{"compound": "InKH2O2", "space_group": "C2", "method": "PBEsol", "remark": "doubtful: the gap is so narrow that the bands may be inverted", "hole mass (harmonic mean over directions) [m_e]": 0.046}